niobium disilicide (NbSi2) [P6222, No. 180], Ni at the Si position (Ni(Si)) | RPBE (remark: not checked against measurements) | formation energy relative to that of Ni's most stable site (extreme Nb-rich limit, where a native defect costs no energy) 0.00 eV | formation energy relative to that of Ni's most stable site (extreme Si-rich limit, where a native defect costs no energy) 2.94 eV | formation energy relative to that of Ni's most stable site (chemical potentials midway between their two extremes) 0.00 eV